DFT results

At the ωB97M-V/SMD//B3LYP-D4 level, the first transition state in the aqueous cleavage of the Si-O bond of Si(OH)-O at a corner of the cage Si4O6, whose other corners bear H (a cluster model of SiO2) by OH⁻ (3 further explicit waters, etchant at 1 mol/L, associative path; at this point: Si-O forms and 2 H transfers) shows a Si-O Wiberg bond order (bond to the leaving group) of 0.60, an intrinsic atomic orbital charge on the central Si of 1.87 e, an intrinsic atomic orbital charge on the leaving O of -1.02 e and a Si-O Wiberg bond order (forming bond) of 0.25.